Calculated properties

r2SCAN+rVV10 run on α-cristobalite SiO2(101) with 4.9 single silanols per nm², band of the symmetric C-H stretch of CH2 bonded to two C (one mode per cell) at the reacting site before the step O-Ru(EtCp)* + N2H4 → O-Ru(NHNH2)* + EtCpH (earlier: Ru(EtCp)(dmpd) binds at O-H and loses dmpd as Hdmpd; dmpd = 2,4-dimethylpentadienyl), 1.6 nm² cell (remark: not checked against measurements) finished: IIR per cell (E ⊥ surface) = 0.7 km/mol
rev-vdW-DF2 run on bare Si(001)-2×1, band of the Ge-H stretch of GeH2 bonded to C and Si (the higher in wavenumber of 2 such; one mode per cell) at the reacting site after the step GeH3CH3(g) → GeH2CH3* + H* (at the two atoms of one dimer (bare Si and bare Si)), cell area 2.4 nm² (remark: not checked against measurements; the product may have lower forms) finished: IIR per cell (E ⊥ surface) = 32 km/mol